DFT results

1. orthorhombic NbV2TiO8 (No. 35), uniaxially strained by -2% along [001]: AM05 D(E) averaged from about 0.4 eV below to about 0.4 eV above E_F 0.409 states/eV per atom, near-E_F spin polarization 72.43 %, maximum site-projected spin moment 1.317 μB